DFT results

PBE0 predicts that neutral Ar at an interstitial site (Ar_i) in wurtzite HgS (36-atom cell) has a calculated largest Eg near the Fermi energy of 1.440 eV and a calculated energy of the lowest unoccupied state relative to the highest occupied state of 1.440 eV. In the lab, undoped HgS (cinnabar (alpha), P3121) shows a band gap of 2.1 eV (direct).
DFT (PBE) gives the (11-20) face of trigonal Si2CGe [P3m1, No. 156] (5.1 Å film) (remark: doubtful: it includes the strain energy of another functional's geometry) a surface energy of 0.54 J/m2.
PET-OMAD-S (machine-learned potential) predicts that monoclinic In3GaSc2N6 [Cm, No. 8] has a formation energy from the elements of -0.67 eV per atom.
DFT (PBE) predicts that PtPdSi2 [P21/m] (remark: without LO-TO splitting) has an ω_max(Γ) of 378 cm^-1.
rigid-ion Morse (force field) gives the (0 0 1) face of rock-salt ZnO [Fm-3m, No. 225] (8.7 Å film) a surface energy of 1.01 J/m2.
r2SCAN+D4 predicts that the (11-20) face of trigonal Si3C [P3m1, No. 156] (5.1 Å film) (remark: doubtful: it includes the strain energy of another functional's geometry) has a surface energy of 1.21 J/m2.
DFT (r2SCAN) predicts that the (11-20) face of trigonal SnPb2SeTe2 [P-3m1, No. 164] (6.6 Å film) has a vacuum work function of 4.30 eV.
DFT (PBE) predicts that a thin (110)-oriented layer of CdS (about 15 Å thick, with Se for the outermost S) has a calculated energy gap of 1.23 eV.
DFT (PBEsol) gives S-site P (P_S) (4-fold site) in orthorhombic AgTaS3 [Cmcm, No. 63] (1 in 18) a cell parameter a of 3.313 angstrom, a length of lattice vector b of 14.02 angstrom, a length of lattice vector c of 7.683 angstrom, an average distance from the dopant site to its 4 nearest neighbors of 2.458 angstrom and a relative variation of the volume per atom of -0.364 %.
revPBE gives the (1 0 0) face of tetragonal HfO2 [P42/nmc, No. 137] (3.5 Å film) a conduction band minimum below the vacuum level of 1.85 eV. Experimentally, HfO2 (phase not stated) has an electron affinity of 2.5 eV.
DFT (PBE) gives the (001) surface of scheelite-type RbTcO4 [I41/a] (13.1 Å film) a conduction band minimum below the vacuum level of 3.82 eV.
hybrid DFT (HSE06) predicts that Na3InCo2O6 [C2/m] (remark: doubtful: it includes the strain energy of another functional's geometry) has an excess enthalpy over a mechanical mixture of R-3m NaCoO2 and R-3m NaInO2 of 63.26 meV atom⁻¹.